DFT results

[r²SCAN with HSE06 band edges] Al3 Ga1 O6 [No. 148], vacancy on the Al sublattice, 6c site at fractional coordinates (0, 0, 0.43), growth optimized for forming this defect: ΔEf(q = +2) with the Fermi energy at the VBM = 3.55 eV, ΔEf(q = +1) with the Fermi energy at the VBM = 4.59 eV, ΔEf(q = -2) with the Fermi energy at the VBM = 9.30 eV, ΔEf(q = -3) with the Fermi energy at the VBM = 12.56 eV
[r²SCAN with HSE06 band edges] Ag3AuSe2 [I4132], Br on Se's site: (+1/0) charge transition level above the VBM = 0.88 eV, (+1/0) charge transition level below the CBM = 0.01 eV
[r²SCAN with HSE06 band edges] Ag1 Na3 O2 [No. 72], Ho at the Na position, Wyckoff site 4a, (x, y, z) = (0, 0, 0.25), atomic chemical potentials minimizing the defect formation energy (remark: further charges may be stable): defect formation energy with EF halfway between the VBM and CBM = 3.61 eV
[HSE06 hybrid DFT] schafarzikite-type NiSb2O4, (110) slab, O termination above Sb and O, from the bulk band edges: electron affinity (EA) = 4.0 eV